Relaxed structures from a DFT study of Al(N(CH3)2)3 adsorbed on Al/Ni-terminated NiAl(110) precovered with 4.3 N(CH3)2 per nm²

They can include metastable forms and reference structures, such as a clean host or a free molecule. Learned potentials proposed many of the starting structures, and made any amorphous part.

A slab (Al57C20H60N10Ni56), relaxed in rev-vdW-DF2 with the first 56 atoms held:
203
Lattice="14.112 0 0 -4.704 11.6418 0 0 0 27.5" pbc="T T F"
Ni 0 0 6
Ni 7.056 0 6
Al 4.704 0.832 6
Al 11.76 0.832 6
Ni 2.352 1.663 6
Ni 9.408 1.663 6
Al 0 2.495 6
Al 7.056 2.495 6
Ni 4.704 3.326 6
Ni 11.76 3.326 6
Al 2.352 4.158 6
Al 9.408 4.158 6
Ni 0 4.989 6
Ni 7.056 4.989 6
Al -2.352 5.821 6
Al 4.704 5.821 6
Ni 2.352 6.652 6
Ni 9.408 6.652 6
Al 0 7.484 6
Al 7.056 7.484 6
Ni -2.352 8.316 6
Ni 4.704 8.316 6
Al 2.352 9.147 6
Al 9.408 9.147 6
Ni 0 9.979 6
Ni 7.056 9.979 6
Al -2.352 10.81 6
Al 4.704 10.81 6
Ni 3.528 0 8.037
Ni 10.584 0 8.037
Al 1.176 0.832 8.037
Al 8.232 0.832 8.037
Ni 5.88 1.663 8.037
Ni 12.936 1.663 8.037
Al 3.528 2.495 8.037
Al 10.584 2.495 8.037
Ni 1.176 3.326 8.037
Ni 8.232 3.326 8.037
Al -1.176 4.158 8.037
Al 5.88 4.158 8.037
Ni 3.528 4.989 8.037
Ni 10.584 4.989 8.037
Al 1.176 5.821 8.037
Al 8.232 5.821 8.037
Ni -1.176 6.652 8.037
Ni 5.88 6.652 8.037
Al 3.528 7.484 8.037
Al 10.584 7.484 8.037
Ni 1.176 8.316 8.037
Ni 8.232 8.316 8.037
Al -1.176 9.147 8.037
Al 5.88 9.147 8.037
Ni -3.528 9.979 8.037
Ni 3.528 9.979 8.037
Al 1.176 10.81 8.037
Al 8.232 10.81 8.037
Al 4.678 0.812 9.99
Al 11.755 0.839 9.986
Ni 2.313 1.67 10.001
Ni 11.811 3.342 10.003
Al -2.356 5.842 10.014
Al -0.011 7.464 9.995
Al 7.087 7.496 9.986
Al 9.429 9.145 10.013
Ni 7.079 10.025 9.986
Al -2.369 10.802 10.036
Ni 9.386 11.632 10.048
Ni 7.08 0.02 10.121
Ni 9.382 1.643 10.076
Al 0.022 2.511 10.094
Al 7.073 2.502 10.111
Ni 4.715 3.347 10.111
Al 9.379 4.135 10.088
Al 2.343 4.163 10.131
Ni -0.022 4.967 10.089
Al 4.714 5.797 10.111
Ni 2.405 6.658 10.082
Ni -2.344 8.323 10.08
Ni 4.671 8.292 10.084
Al 2.353 9.16 10.087
Ni -0.033 9.951 10.05
Al 4.678 10.787 10.079
Ni 7.071 4.986 10.173
Ni 9.418 6.631 10.167
Ni 10.656 0.027 11.902
Ni 12.917 1.536 11.889
Ni 5.732 1.634 11.89
Ni 10.695 4.936 11.878
Ni -1.221 6.691 11.929
Ni 6.014 6.786 11.899
Ni 0.992 8.322 11.89
Ni 8.239 8.42 11.862
Ni -3.552 9.918 11.941
Ni -1.204 11.603 11.922
Al 3.424 2.422 12.048
Al 10.667 2.495 12.015
Al 5.948 9.232 12.009
Al 1.192 0.762 12.116
Ni 3.516 5.029 12.143
Al 1.187 5.886 12.053
Ni 3.476 9.984 12.124
Al 1.119 10.835 12.101
Ni 1.118 3.3 12.173
Ni 8.227 3.321 12.167
Al 8.292 0.778 12.286
Al -1.178 4.216 12.312
Al 5.877 4.164 12.286
Al 3.559 7.502 12.267
Al 8.295 5.845 12.365
Al 10.514 7.423 12.428
Al -1.269 9.158 12.636
Al 8.258 10.793 12.629
N 8.219 1.974 13.827
N 4.727 4.576 13.823
N 3.477 8.712 13.81
N -0.102 3.765 13.873
H 6.094 1.83 13.973
H 5.613 6.502 14.044
N 9.362 6.57 13.957
H 1.355 8.475 13.989
H 13.182 1.806 14.072
H 10.554 4.816 14.2
H 10.304 1.964 14.325
H 3.967 2.617 14.283
H 0.594 5.743 14.331
H 8.181 8.314 14.318
H 5.558 8.874 14.31
N -1.216 9.209 14.497
N 8.328 10.874 14.488
C 6.983 1.97 14.621
C 2.241 8.71 14.609
H -3.764 10.299 14.645
H -1.138 11.305 14.643
C -0.499 2.611 14.691
C 5.112 5.725 14.655
H -1.377 7.128 14.706
H 6.311 11.389 14.687
C 9.313 2.007 14.807
C 4.143 3.602 14.751
C 0.355 4.786 14.824
C 10.011 5.555 14.813
C 4.558 8.994 14.763
C 8.632 7.476 14.87
H 3.178 3.961 15.149
H 4.226 6.177 15.138
H 2.067 9.698 15.077
H 4.48 10.028 15.14
H 0.371 2.193 15.23
H 6.866 2.919 15.173
C -1.234 8.029 15.327
C -1.054 10.409 15.281
C 9.532 10.701 15.267
C 7.203 11.233 15.313
H 6.989 1.137 15.357
H 9.266 2.924 15.42
H 12.858 2.915 15.447
H 1.254 4.444 15.367
H 9.249 5.02 15.411
H 7.832 6.927 15.404
H 2.303 7.951 15.415
H 9.247 1.138 15.49
H 5.817 5.411 15.454
H 10.725 6.029 15.51
H 4.825 3.424 15.608
H -0.434 4.999 15.573
H 9.324 7.887 15.624
H 4.51 8.308 15.632
H 0.471 0.016 15.713
H -0.065 10.448 15.793
H 12.088 0.525 15.891
H -0.287 7.899 15.9
H -2.053 8.07 16.078
H 9.369 10.005 16.117
H 6.973 10.441 16.061
H -1.823 10.476 16.078
H 2.323 1.535 16.32
H 4.011 1.382 16.866
C 2.979 1.532 17.216
H 7.688 3.711 17.253
H 2.973 7.177 17.349
H 2.086 5.629 17.352
H 0.766 3.027 17.649
H 6.758 5.151 17.744
H 2.694 0.643 17.816
H 6.823 1.446 17.869
N 2.854 2.758 17.98
C 2.685 6.309 17.978
C 7.055 4.138 18.058
N 5.892 3.31 18.317
Al 4.201 3.899 18.265
C 1.503 2.955 18.474
N 3.854 5.636 18.512
H 5.091 7.366 18.643
C 6.263 1.953 18.683
H 2.026 6.702 18.78
H 5.371 1.349 18.906
H 7.702 4.238 18.954
H 1.182 2.112 19.12
H 1.432 3.877 19.07
C 4.696 6.541 19.273
H 6.913 1.937 19.581
H 5.554 6.009 19.709
H 4.137 7.011 20.106

A slab (Al57C20H60N10Ni56), relaxed in rev-vdW-DF2 with the first 56 atoms held:
203
Lattice="14.112 0 0 -4.704 11.6418 0 0 0 27.5" pbc="T T F"
Ni 0 0 6
Ni 7.056 0 6
Al 4.704 0.832 6
Al 11.76 0.832 6
Ni 2.352 1.663 6
Ni 9.408 1.663 6
Al 0 2.495 6
Al 7.056 2.495 6
Ni 4.704 3.326 6
Ni 11.76 3.326 6
Al 2.352 4.158 6
Al 9.408 4.158 6
Ni 0 4.989 6
Ni 7.056 4.989 6
Al -2.352 5.821 6
Al 4.704 5.821 6
Ni 2.352 6.652 6
Ni 9.408 6.652 6
Al 0 7.484 6
Al 7.056 7.484 6
Ni -2.352 8.316 6
Ni 4.704 8.316 6
Al 2.352 9.147 6
Al 9.408 9.147 6
Ni 0 9.979 6
Ni 7.056 9.979 6
Al -2.352 10.81 6
Al 4.704 10.81 6
Ni 3.528 0 8.037
Ni 10.584 0 8.037
Al 1.176 0.832 8.037
Al 8.232 0.832 8.037
Ni 5.88 1.663 8.037
Ni 12.936 1.663 8.037
Al 3.528 2.495 8.037
Al 10.584 2.495 8.037
Ni 1.176 3.326 8.037
Ni 8.232 3.326 8.037
Al -1.176 4.158 8.037
Al 5.88 4.158 8.037
Ni 3.528 4.989 8.037
Ni 10.584 4.989 8.037
Al 1.176 5.821 8.037
Al 8.232 5.821 8.037
Ni -1.176 6.652 8.037
Ni 5.88 6.652 8.037
Al 3.528 7.484 8.037
Al 10.584 7.484 8.037
Ni 1.176 8.316 8.037
Ni 8.232 8.316 8.037
Al -1.176 9.147 8.037
Al 5.88 9.147 8.037
Ni -3.528 9.979 8.037
Ni 3.528 9.979 8.037
Al 1.176 10.81 8.037
Al 8.232 10.81 8.037
Ni 7.065 0.007 10.036
Al 11.763 0.833 10.009
Ni 9.451 1.706 10.048
Al -0.003 2.483 10.005
Al 7.089 2.523 9.986
Ni 11.744 3.335 10.021
Al 2.363 4.164 10.018
Al 9.396 4.178 10.044
Al -2.35 5.832 10.014
Al -0.015 7.474 10.003
Al 7.031 7.487 10.027
Ni -2.363 8.322 10.008
Al 9.391 9.148 10.017
Al 4.696 10.821 10.044
Al 4.705 0.83 10.087
Ni 2.388 1.644 10.069
Ni 0.006 4.97 10.13
Ni 7.031 5.001 10.058
Al 4.696 5.832 10.078
Ni 2.349 6.672 10.1
Ni 9.387 6.662 10.134
Al 2.347 9.149 10.07
Ni -0.059 9.974 10.062
Ni 7.007 9.994 10.061
Al -2.347 10.818 10.059
Ni 9.395 11.625 10.089
Ni 4.736 3.332 10.157
Ni 4.69 8.352 10.174
Ni 10.601 0.093 11.91
Ni 6.046 1.777 11.875
Ni 12.806 1.827 11.87
Ni 1.233 3.183 11.853
Ni 8.2 3.375 11.934
Ni 10.701 4.897 11.874
Ni 3.479 4.965 11.949
Ni -1.272 6.798 11.892
Ni 1.009 8.28 11.915
Ni 8.128 8.44 11.877
Ni -3.458 9.824 11.887
Ni 5.903 6.697 11.958
Ni 3.525 10.09 12.03
Ni -1.159 11.543 12.047
Al 8.269 0.866 12.099
Al 1.206 10.738 12.051
Al 1.084 0.722 12.178
Al 3.534 2.466 12.25
Al 8.234 10.893 12.201
Al -1.083 4.228 12.301
Al 1.11 5.764 12.279
Al 8.244 5.834 12.271
Al 10.486 7.431 12.284
Al 3.451 7.523 12.294
Al 5.872 9.196 12.521
Al 10.513 2.546 12.655
Al 5.843 4.228 12.703
Al -1.179 9.163 12.854
N 3.819 1.151 13.684
N 14.029 0.005 13.766
H 5.93 1.603 13.76
N 9.393 6.624 13.805
N 0.018 4.952 13.892
H 13.091 1.884 13.992
H 10.358 0.038 14.073
H 10.834 5.104 14.081
H 8.102 8.276 14.097
H -3.792 9.82 14.114
H 1.286 3.273 14.158
H -1.292 6.584 14.178
C 5.151 0.979 14.268
N 3.322 7.738 14.308
H 1.224 8.099 14.31
H 0.78 11.572 14.278
H 1.85 1.208 14.406
Al 3.696 9.643 14.415
N 10.408 2.568 14.532
H 5.191 6.742 14.458
C 13.524 1.083 14.616
H 8.385 1.981 14.588
N 5.688 4.079 14.584
H 3.764 5.729 14.556
H 1.731 6.413 14.564
N 5.647 9.592 14.578
C 10.096 5.67 14.671
C 8.574 7.467 14.681
N -1.207 9.141 14.746
C 9.784 10.597 14.678
H 7.18 11.013 14.693
C 2.85 0.928 14.754
H 3.66 3.543 14.825
C 0.803 4.059 14.761
H 7.691 4.599 14.84
C -0.713 5.867 14.78
C 1.974 7.459 14.8
C 6.093 10.971 14.798
C 4.175 6.697 14.874
H -3.009 8.074 14.851
H 12.286 3.404 14.967
H -1.862 11.512 15.045
H 9.409 4.944 15.124
H 7.778 6.871 15.148
H 0.222 1.51 15.229
H 0.706 9.954 15.181
H 8.931 10.133 15.201
H 12.757 0.734 15.319
H 5.167 1.313 15.317
C 9.233 2.174 15.266
H 1.597 4.615 15.293
C 4.558 3.76 15.421
C 6.782 4.453 15.436
H -1.398 5.31 15.437
H -0.034 6.437 15.432
C 11.389 3.034 15.476
H 0.162 3.593 15.529
H 10.618 6.199 15.484
H 9.181 7.912 15.489
C -2.247 8.501 15.512
H -3.661 11.007 15.451
H 7.231 0.569 15.585
H 3.077 1.545 15.643
H 6.052 7.815 15.731
C -0.216 9.629 15.677
C 6.157 8.895 15.784
H 5.821 11.308 15.815
H 9.408 1.274 15.882
H 1.907 7.583 15.893
H 7.221 9.132 15.942
H 8.916 2.966 15.972
H 6.576 5.388 16.009
H 4.199 6.733 15.979
H 4.771 2.893 16.078
H 10.992 3.857 16.108
H 4.311 4.579 16.125
H -1.843 7.683 16.146
N 3.075 10.234 16.05
H 11.698 2.243 16.192
H 6.994 3.673 16.198
H -2.75 9.201 16.214
H -0.594 10.473 16.294
H 0.071 8.835 16.398
C 2.551 11.523 16.436
H 5.619 9.265 16.673
H 1.52 11.448 16.847
H 3.541 8.393 17.007
H 7.871 0.354 17.232
C 3.108 9.378 17.222
H 2.093 9.213 17.647
H 3.715 9.831 18.037

A slab (Al57C20H60N10Ni56), relaxed in rev-vdW-DF2 with the first 56 atoms held:
203
Lattice="14.112 0 0 -4.704 11.6418 0 0 0 27.5" pbc="T T F"
Ni 0 0 6
Ni 7.056 0 6
Al 4.704 0.832 6
Al 11.76 0.832 6
Ni 2.352 1.663 6
Ni 9.408 1.663 6
Al 0 2.495 6
Al 7.056 2.495 6
Ni 4.704 3.326 6
Ni 11.76 3.326 6
Al 2.352 4.158 6
Al 9.408 4.158 6
Ni 0 4.989 6
Ni 7.056 4.989 6
Al -2.352 5.821 6
Al 4.704 5.821 6
Ni 2.352 6.652 6
Ni 9.408 6.652 6
Al 0 7.484 6
Al 7.056 7.484 6
Ni -2.352 8.316 6
Ni 4.704 8.316 6
Al 2.352 9.147 6
Al 9.408 9.147 6
Ni 0 9.979 6
Ni 7.056 9.979 6
Al -2.352 10.81 6
Al 4.704 10.81 6
Ni 3.528 0 8.037
Ni 10.584 0 8.037
Al 1.176 0.832 8.037
Al 8.232 0.832 8.037
Ni 5.88 1.663 8.037
Ni 12.936 1.663 8.037
Al 3.528 2.495 8.037
Al 10.584 2.495 8.037
Ni 1.176 3.326 8.037
Ni 8.232 3.326 8.037
Al -1.176 4.158 8.037
Al 5.88 4.158 8.037
Ni 3.528 4.989 8.037
Ni 10.584 4.989 8.037
Al 1.176 5.821 8.037
Al 8.232 5.821 8.037
Ni -1.176 6.652 8.037
Ni 5.88 6.652 8.037
Al 3.528 7.484 8.037
Al 10.584 7.484 8.037
Ni 1.176 8.316 8.037
Ni 8.232 8.316 8.037
Al -1.176 9.147 8.037
Al 5.88 9.147 8.037
Ni -3.528 9.979 8.037
Ni 3.528 9.979 8.037
Al 1.176 10.81 8.037
Al 8.232 10.81 8.037
Al 4.679 0.813 9.988
Al 11.754 0.839 9.988
Ni 2.314 1.671 9.999
Ni 11.809 3.341 10.002
Al -2.356 5.842 10.013
Al -0.01 7.465 9.996
Al 7.088 7.497 9.986
Al 9.428 9.146 10.012
Ni 7.077 10.026 9.986
Al -2.369 10.804 10.036
Ni 9.385 11.634 10.045
Ni 7.081 0.021 10.122
Ni 9.381 1.644 10.077
Al 0.023 2.512 10.095
Al 7.074 2.503 10.111
Ni 4.716 3.348 10.11
Al 9.379 4.135 10.09
Al 2.345 4.164 10.129
Ni -0.022 4.968 10.089
Al 4.716 5.798 10.11
Ni 2.407 6.66 10.082
Ni -2.344 8.324 10.082
Ni 4.672 8.293 10.084
Al 2.353 9.162 10.086
Ni -0.033 9.952 10.053
Al 4.677 10.787 10.081
Ni 7.071 4.986 10.174
Ni 9.419 6.633 10.165
Ni 10.653 0.028 11.906
Ni 12.917 1.537 11.889
Ni 5.733 1.634 11.89
Ni 10.7 4.933 11.878
Ni -1.218 6.688 11.927
Ni 6.017 6.787 11.899
Ni 0.996 8.321 11.89
Ni 8.238 8.425 11.862
Ni -3.557 9.925 11.939
Ni -1.204 11.61 11.917
Al 3.426 2.425 12.048
Al 10.668 2.493 12.019
Al 1.189 5.885 12.049
Al 5.947 9.233 12.011
Al 1.191 0.767 12.113
Ni 3.518 5.03 12.14
Ni 3.473 9.982 12.128
Al 1.119 10.836 12.103
Ni 1.124 3.31 12.173
Ni 8.224 3.325 12.17
Al 8.292 0.781 12.293
Al -1.175 4.202 12.313
Al 5.876 4.164 12.289
Al 3.563 7.501 12.266
Al 8.301 5.849 12.362
Al 10.52 7.432 12.415
Al -1.267 9.162 12.622
Al 8.256 10.797 12.637
N 8.211 1.985 13.832
N 4.725 4.579 13.823
N 3.477 8.701 13.815
N -0.093 3.779 13.881
N 9.385 6.578 13.944
H 6.085 1.84 13.975
H 5.608 6.507 14.034
H 1.364 8.403 13.999
H 13.259 1.796 14.104
H 10.613 4.845 14.167
H 10.295 2.022 14.342
H 3.976 2.619 14.294
H 0.54 5.783 14.312
H 8.194 8.311 14.321
H 5.558 8.877 14.31
N -1.226 9.244 14.483
N 8.319 10.885 14.496
C 6.973 1.972 14.624
C 5.107 5.733 14.648
C 2.24 8.687 14.613
H -1.19 11.345 14.601
C -0.454 2.624 14.714
H -1.377 7.169 14.727
H -3.779 10.296 14.659
H 6.303 11.409 14.685
C 9.301 2.026 14.818
C 4.126 3.613 14.753
C 0.326 4.828 14.819
C 10.051 5.564 14.788
C 4.558 9.002 14.762
C 8.655 7.475 14.866
H 2.031 9.684 15.046
H 3.142 3.969 15.102
H 4.22 6.189 15.125
H 4.48 10.042 15.122
H 6.857 2.918 15.186
C -1.07 10.459 15.248
H 6.976 1.13 15.35
H 0.428 2.246 15.265
C -1.232 8.078 15.332
C 9.521 10.711 15.278
C 7.193 11.254 15.315
H 1.229 4.523 15.379
H 9.3 5.004 15.372
H 5.811 5.425 15.448
H 7.865 6.918 15.405
H 2.325 7.958 15.446
H 9.256 1.141 15.482
H 9.223 2.926 15.452
H 12.889 2.911 15.461
H 10.753 6.043 15.494
H 4.768 3.46 15.641
H -0.477 5.03 15.555
H 9.351 7.889 15.616
H 4.511 8.331 15.643
H 0.471 0.027 15.715
H -0.069 10.528 15.732
H 12.078 0.549 15.888
H -0.281 7.962 15.9
H -2.046 8.129 16.09
H 9.353 10.024 16.134
H -1.822 10.519 16.063
H 6.956 10.467 16.067
H 2.801 2.238 16.814
H 3.701 0.745 17.172
H 8.107 4.606 17.157
H 2.793 10.353 17.161
H 8.351 0.237 17.502
H 6.36 4.608 17.506
C 3.319 1.674 17.616
C 7.348 4.4 17.94
C 2.964 11.131 17.932
H 3.502 4.365 17.954
H 0.525 9.993 18.108
N 4.397 2.448 18.206
H 9.541 2.828 18.209
Al 6.085 1.857 18.317
N 6.42 0.099 18.352
H 2.545 1.403 18.365
N 7.431 3.034 18.418
C 3.926 3.71 18.745
H 7.523 5.135 18.753
H 3.49 10.638 18.776
C 0.784 10.755 18.871
C 8.739 2.736 18.972
H 4.742 4.26 19.237
H -0.151 11.231 19.201
H 8.774 1.715 19.377
H 3.127 3.555 19.497
H 1.21 10.213 19.74
H 8.996 3.432 19.796

A slab (Al57C20H60N10Ni56), relaxed in rev-vdW-DF2 with the first 56 atoms held:
203
Lattice="14.112 0 0 -4.704 11.6418 0 0 0 27.5" pbc="T T F"
Ni 0 0 6
Ni 7.056 0 6
Al 4.704 0.832 6
Al 11.76 0.832 6
Ni 2.352 1.663 6
Ni 9.408 1.663 6
Al 0 2.495 6
Al 7.056 2.495 6
Ni 4.704 3.326 6
Ni 11.76 3.326 6
Al 2.352 4.158 6
Al 9.408 4.158 6
Ni 0 4.989 6
Ni 7.056 4.989 6
Al -2.352 5.821 6
Al 4.704 5.821 6
Ni 2.352 6.652 6
Ni 9.408 6.652 6
Al 0 7.484 6
Al 7.056 7.484 6
Ni -2.352 8.316 6
Ni 4.704 8.316 6
Al 2.352 9.147 6
Al 9.408 9.147 6
Ni 0 9.979 6
Ni 7.056 9.979 6
Al -2.352 10.81 6
Al 4.704 10.81 6
Ni 3.528 0 8.037
Ni 10.584 0 8.037
Al 1.176 0.832 8.037
Al 8.232 0.832 8.037
Ni 5.88 1.663 8.037
Ni 12.936 1.663 8.037
Al 3.528 2.495 8.037
Al 10.584 2.495 8.037
Ni 1.176 3.326 8.037
Ni 8.232 3.326 8.037
Al -1.176 4.158 8.037
Al 5.88 4.158 8.037
Ni 3.528 4.989 8.037
Ni 10.584 4.989 8.037
Al 1.176 5.821 8.037
Al 8.232 5.821 8.037
Ni -1.176 6.652 8.037
Ni 5.88 6.652 8.037
Al 3.528 7.484 8.037
Al 10.584 7.484 8.037
Ni 1.176 8.316 8.037
Ni 8.232 8.316 8.037
Al -1.176 9.147 8.037
Al 5.88 9.147 8.037
Ni -3.528 9.979 8.037
Ni 3.528 9.979 8.037
Al 1.176 10.81 8.037
Al 8.232 10.81 8.037
Al 4.68 0.815 9.988
Al 11.753 0.838 9.987
Ni 2.314 1.672 9.999
Ni 11.809 3.342 10.002
Al -2.357 5.842 10.013
Al -0.01 7.466 9.996
Al 7.086 7.496 9.988
Al 9.427 9.145 10.012
Ni 7.077 10.025 9.987
Al -2.369 10.803 10.036
Ni 9.384 11.633 10.045
Ni 7.081 0.021 10.121
Ni 9.381 1.643 10.077
Al 0.022 2.512 10.094
Al 7.074 2.504 10.112
Ni 4.716 3.349 10.112
Al 9.379 4.136 10.086
Al 2.344 4.165 10.13
Ni -0.022 4.968 10.088
Al 4.714 5.797 10.114
Ni 2.406 6.661 10.083
Ni -2.345 8.324 10.083
Ni 4.672 8.292 10.084
Al 2.354 9.162 10.087
Ni -0.033 9.953 10.055
Al 4.677 10.786 10.082
Ni 7.071 4.986 10.174
Ni 9.416 6.633 10.167
Ni 10.652 0.027 11.905
Ni 12.916 1.536 11.888
Ni 5.733 1.637 11.89
Ni 10.693 4.935 11.877
Ni -1.222 6.688 11.927
Ni 6.014 6.782 11.902
Ni 0.999 8.322 11.891
Ni 8.237 8.422 11.862
Ni -3.56 9.922 11.938
Ni -1.202 11.615 11.915
Al 3.424 2.427 12.046
Al 10.667 2.494 12.015
Al 5.946 9.23 12.012
Al 1.191 0.766 12.111
Ni 3.516 5.022 12.149
Al 1.188 5.885 12.05
Ni 3.472 9.983 12.132
Al 1.122 10.839 12.105
Ni 1.119 3.308 12.171
Ni 8.231 3.331 12.164
Al 8.288 0.783 12.292
Al -1.181 4.206 12.31
Al 5.873 4.168 12.298
Al 3.565 7.497 12.269
Al 8.296 5.85 12.37
Al 10.517 7.427 12.422
Al -1.266 9.165 12.605
Al 8.255 10.796 12.634
N 8.228 1.997 13.824
N 4.72 4.558 13.845
N 3.475 8.699 13.815
N -0.103 3.774 13.874
H 6.104 1.879 13.976
N 9.374 6.577 13.957
H 1.356 8.43 14.002
H 13.237 1.795 14.097
H 5.6 6.484 14.071
H 10.568 4.825 14.196
H 10.315 1.977 14.324
H 3.972 2.594 14.297
H 0.543 5.774 14.311
H 8.195 8.322 14.32
H 5.556 8.872 14.311
N -1.224 9.246 14.466
N 8.324 10.88 14.493
C 6.994 2.019 14.621
C 2.241 8.68 14.619
H -1.119 11.344 14.585
C -0.47 2.62 14.707
C 5.093 5.71 14.679
H -1.358 7.167 14.691
H -3.771 10.296 14.652
H 6.304 11.386 14.691
C 9.324 2.023 14.805
C 4.128 3.58 14.769
C 0.327 4.816 14.813
C 10.031 5.567 14.811
C 4.556 8.987 14.765
C 8.648 7.485 14.871
H 3.151 3.933 15.139
H 4.2 6.164 15.148
H 2.055 9.663 15.089
H 4.475 10.021 15.143
H 6.89 2.982 15.154
C -1.046 10.456 15.236
H 0.411 2.236 15.255
C -1.249 8.075 15.307
C 9.527 10.708 15.273
C 7.197 11.237 15.318
H 6.992 1.201 15.368
H 9.278 2.938 15.419
H 1.234 4.503 15.361
H 9.276 5.036 15.42
H 7.852 6.937 15.409
H 2.319 7.923 15.426
H 9.254 1.152 15.485
H 12.876 2.911 15.455
H 5.788 5.4 15.488
H 10.753 6.044 15.498
H 4.786 3.417 15.645
H -0.467 5.018 15.559
H 9.344 7.898 15.621
H 4.511 8.302 15.635
H 0.475 0.024 15.712
H -0.051 10.482 15.735
H 12.077 0.532 15.892
H -0.315 7.965 15.909
H -2.089 8.106 16.033
H -1.804 10.548 16.04
H 9.361 10.019 16.128
H 6.971 10.446 16.069
H 2.755 11.178 16.851
H 1.105 11.514 17.436
H 1.279 5.633 17.478
H 2.4 7.016 17.566
C 2.109 11.195 17.755
H 4.076 9.357 17.921
H -2.885 9.672 18.052
C 1.736 6.374 18.165
H 7.224 0.339 18.424
N 2.071 9.899 18.399
H -2.179 8.095 18.482
H 3.097 0.113 18.588
Al 0.589 8.941 18.712
N 0.727 7.161 18.848
C -2.278 9.139 18.813
C 3.399 9.461 18.794
H 2.369 5.805 18.877
H -0.748 5.627 18.965
N -0.978 9.759 18.988
H 3.358 8.491 19.309
C -1.099 11.154 19.372
H 3.875 10.188 19.484
C -0.179 6.325 19.614
H -0.111 11.601 19.554
H -2.865 9.146 19.756
H -0.904 6.935 20.171
H -1.693 11.268 20.301
H 0.371 5.705 20.351

A slab (Al56C14H42N7Ni56), relaxed in rev-vdW-DF2 with the first 56 atoms held:
175
Lattice="14.112 0 0 -4.704 11.6418 0 0 0 27.5" pbc="T T F"
Ni 0 0 6
Ni 7.056 0 6
Al 4.704 0.832 6
Al 11.76 0.832 6
Ni 2.352 1.663 6
Ni 9.408 1.663 6
Al 0 2.495 6
Al 7.056 2.495 6
Ni 4.704 3.326 6
Ni 11.76 3.326 6
Al 2.352 4.158 6
Al 9.408 4.158 6
Ni 0 4.989 6
Ni 7.056 4.989 6
Al -2.352 5.821 6
Al 4.704 5.821 6
Ni 2.352 6.652 6
Ni 9.408 6.652 6
Al 0 7.484 6
Al 7.056 7.484 6
Ni -2.352 8.316 6
Ni 4.704 8.316 6
Al 2.352 9.147 6
Al 9.408 9.147 6
Ni 0 9.979 6
Ni 7.056 9.979 6
Al -2.352 10.81 6
Al 4.704 10.81 6
Ni 3.528 0 8.037
Ni 10.584 0 8.037
Al 1.176 0.832 8.037
Al 8.232 0.832 8.037
Ni 5.88 1.663 8.037
Ni 12.936 1.663 8.037
Al 3.528 2.495 8.037
Al 10.584 2.495 8.037
Ni 1.176 3.326 8.037
Ni 8.232 3.326 8.037
Al -1.176 4.158 8.037
Al 5.88 4.158 8.037
Ni 3.528 4.989 8.037
Ni 10.584 4.989 8.037
Al 1.176 5.821 8.037
Al 8.232 5.821 8.037
Ni -1.176 6.652 8.037
Ni 5.88 6.652 8.037
Al 3.528 7.484 8.037
Al 10.584 7.484 8.037
Ni 1.176 8.316 8.037
Ni 8.232 8.316 8.037
Al -1.176 9.147 8.037
Al 5.88 9.147 8.037
Ni -3.528 9.979 8.037
Ni 3.528 9.979 8.037
Al 1.176 10.81 8.037
Al 8.232 10.81 8.037
Al 4.68 0.812 9.988
Al 11.755 0.839 9.987
Ni 2.316 1.671 9.998
Ni 11.811 3.342 10.001
Al -2.355 5.843 10.015
Al -0.009 7.465 9.996
Al 7.086 7.494 9.987
Al 9.429 9.144 10.013
Ni 7.079 10.024 9.987
Al -2.368 10.803 10.034
Ni 9.386 11.631 10.047
Ni 7.081 0.018 10.121
Ni 9.382 1.641 10.077
Al 0.024 2.512 10.094
Al 7.075 2.501 10.111
Ni 4.717 3.346 10.11
Al 9.379 4.133 10.088
Al 2.346 4.164 10.13
Ni -0.021 4.969 10.091
Al 4.714 5.795 10.113
Ni 2.406 6.659 10.082
Ni -2.343 8.324 10.078
Ni 4.671 8.29 10.084
Al 2.353 9.159 10.088
Ni -0.031 9.952 10.05
Al 4.677 10.784 10.081
Ni 7.07 4.983 10.174
Ni 9.418 6.631 10.166
Ni 10.654 0.025 11.902
Ni 12.919 1.538 11.887
Ni 5.736 1.632 11.89
Ni 10.696 4.933 11.877
Ni -1.219 6.693 11.931
Ni 6.013 6.779 11.9
Ni 0.994 8.322 11.894
Ni 8.238 8.418 11.86
Ni -3.548 9.919 11.938
Ni -1.202 11.607 11.917
Al 3.427 2.422 12.045
Al 10.669 2.492 12.015
Al 5.947 9.227 12.009
Al 1.194 0.767 12.11
Ni 3.519 5.022 12.147
Al 1.191 5.886 12.052
Ni 3.474 9.978 12.131
Al 1.121 10.833 12.104
Ni 1.124 3.312 12.172
Ni 8.227 3.321 12.167
Al 8.291 0.776 12.289
Al -1.179 4.205 12.311
Al 5.875 4.16 12.296
Al 3.563 7.497 12.272
Al 8.296 5.845 12.363
Al 10.519 7.424 12.422
Al -1.263 9.164 12.642
Al 8.261 10.794 12.617
N 8.228 1.978 13.829
N 4.724 4.557 13.839
N 3.482 8.698 13.822
N -0.097 3.78 13.876
H 6.106 1.838 13.987
N 9.368 6.573 13.95
H 1.365 8.437 14.019
H 13.259 1.796 14.097
H 5.612 6.479 14.061
H 10.561 4.821 14.193
H 10.316 1.978 14.321
H 3.976 2.594 14.293
H 0.52 5.789 14.308
H 8.191 8.32 14.308
H 5.566 8.87 14.305
N -1.222 9.253 14.502
N 8.334 10.881 14.475
C 6.997 1.975 14.63
C 2.253 8.685 14.631
H -3.761 10.298 14.633
H -1.096 11.349 14.614
C -0.456 2.624 14.709
C 5.105 5.707 14.671
H -1.425 7.18 14.74
H 6.315 11.388 14.673
C 9.327 2.011 14.805
C 4.13 3.581 14.764
C 0.319 4.83 14.814
C 10.017 5.559 14.807
C 4.569 8.988 14.764
C 8.64 7.483 14.862
H 3.151 3.934 15.13
H 4.216 6.165 15.142
H 2.072 9.673 15.096
H 4.492 10.024 15.137
H 6.886 2.926 15.183
H 0.427 2.247 15.258
C -1.269 8.086 15.349
C -1.039 10.463 15.269
C 9.538 10.71 15.253
C 7.208 11.239 15.299
H 7.006 1.143 15.366
H 9.274 2.922 15.424
H 1.229 4.533 15.366
H 9.257 5.024 15.405
H 7.841 6.937 15.398
H 2.332 7.932 15.442
H 9.269 1.136 15.482
H 12.886 2.909 15.455
H 5.801 5.395 15.477
H 10.731 6.034 15.503
H 4.786 3.419 15.64
H -0.481 5.024 15.556
H 9.335 7.896 15.613
H 4.529 8.307 15.637
H 0.485 0.028 15.69
H -0.053 10.485 15.786
H 12.088 0.535 15.872
H -0.329 7.946 15.93
H -2.092 8.153 16.094
H 9.374 10.022 16.109
H 6.982 10.45 16.051
H -1.812 10.566 16.059
